{"compound": "MgAs2", "space_group": "I4_122", "method": "SCAN", "orientationally averaged effective hole mass (harmonic average) [m_0]": 0.324}
{"compound": "GePtS2Se2", "space_group": "Imm2", "method": "PBEsol", "orientationally averaged effective hole mass (harmonic average) [m_0]": 0.511, "GH [GPa]": 33.02, "Young's modulus (Voigt–Reuss–Hill average) [GPa]": 81.23, "isotropic Poisson ratio (VRH)": 0.230, "speed of sound (longitudinal, polycrystalline) [km/s]": 3.824}
{"compound": "ZnIn2Se4", "space_group": "P-42m", "method": "PBEsol", "orientationally averaged effective hole mass (harmonic average) [m_0]": 0.255, "GH [GPa]": 20.24, "Young's modulus (Voigt–Reuss–Hill average) [GPa]": 51.66, "elastic stiffness c11 [GPa]": 54.60, "elastic stiffness c12 [GPa]": 30.26}
{"compound": "ZnMg3SeTe3", "space_group": "Pmm2", "method": "r2SCAN", "orientationally averaged effective hole mass (harmonic average) [m_0]": 0.715}
{"compound": "Li2MgZnN2", "space_group": "R3m", "method": "PBEsol", "orientationally averaged effective hole mass (harmonic average) [m_0]": 0.465, "GH [GPa]": 87.00, "Young's modulus (Voigt–Reuss–Hill average) [GPa]": 207.5, "elastic stiffness c11 [GPa]": 225.0, "elastic stiffness c12 [GPa]": 50.14}
{"compound": "Ba2CdO3", "space_group": "C2/c", "method": "r2SCAN+D3(BJ)", "remark": "doubtful", "orientationally averaged effective hole mass (harmonic average) [m_0]": 2.150}
{"compound": "RbHgGaF6", "space_group": "P312", "method": "HISS+SOC", "remark": "doubtful", "orientationally averaged effective hole mass (harmonic average) [m_0]": 4.775}
{"compound": "K2SnZn2Te4", "space_group": "C2/m", "method": "r2SCAN+SOC", "orientationally averaged effective hole mass (harmonic average) [m_0]": 0.555}